Calculated properties

According to r2SCAN+U, K2NiF4-type SrLaCoO$_4$ (I4mm) has a net spin moment of 0.0 μB/atom. According to DFT-r2SCAN, Fe$_6$NiPt$_5$ (Immm) has a B$_0$ of 212 GPa.